DFT results

| crystal | space group | method | result |
|---|---|---|---|
| rhombohedral YGaO₃ | R3c | MACE-MPA-0 (machine-learned potential) | elastic constant C44 58.04 GPa; highest zone-centre vibration of the computed cell 641.4 cm⁻¹; Poisson's ratio (Hill average) 0.284; longitudinal speed of sound in a polycrystal 5.905 km/s; transverse speed of sound in a polycrystal 3.244 km/s; elastic Debye temperature 473.3 K |
| TiCo2Al2 | I4mm | MACE-MPA-0 (machine-learned potential) | elastic constant C44 82.88 GPa |
| rhombohedral BiSbSe₂Te | R3m | MACE-MPA-0+D3(BJ) (machine-learned potential) | elastic constant C44 19.31 GPa; Poisson's ratio (Hill average) 0.309 |
| HfZrSiGeO8 | I-4m2 | SevenNet-l3i5 (machine-learned potential) | elastic constant C44 83.89 GPa; highest zone-centre vibration of the computed cell 944.8 cm⁻¹; energy of mixing from HfZrSi2O8 and HfZrGe2O8 in the I-4m2 structure 3.719 meV/atom; Poisson's ratio (Hill average) 0.312; longitudinal speed of sound in a polycrystal 7.369 km/s; transverse speed of sound in a polycrystal 3.849 km/s |